Task: estimate the r²SCAN on r²SCAN+rVV10 geometries result for one CO molecule in organosilicate glass (SiCOH) with CH3/Si = 1/3 (Si30C10O55H30 model) (remark: not checked against measurements; the glass is a bond-switching model; in some cells a lower site may be missing).
Answer: incorporation energy at the lowest-energy site (relative to the isolated gas species, negative if bound, median of 5 supercells) -0.07 eV

Task: estimate the r²SCAN on r²SCAN+rVV10 geometries result for one Kr atom in reduced-density amorphous SiO2 (remark: not checked against measurements; the glass is a bond-switching model).
Answer: incorporation energy at the lowest-energy site (relative to the isolated gas species, negative if bound, median of 5 supercells) -0.08 eV

Task: estimate the r²SCAN on r²SCAN+rVV10 geometries result for one Ne atom in hydrogenated amorphous carbon (a-C:H) with 36% H (modelled as C96H54) (remark: not checked against measurements; the glass is a bond-switching model).
Answer: incorporation energy at the lowest-energy site (relative to the isolated gas species, negative if bound, median of 5 supercells) -0.05 eV

Q: What does PBE0-D3(BJ) on r²SCAN+rVV10 geometries give for one H2O molecule in Al2O3 in the amorphous state (remark: not checked against measurements; a learned potential made the glass; for the intact gas, which may also react with the glass)?
A: The incorporation energy at the lowest-energy site (relative to the isolated gas species, negative if bound, median of 5 supercells) is -0.87 eV.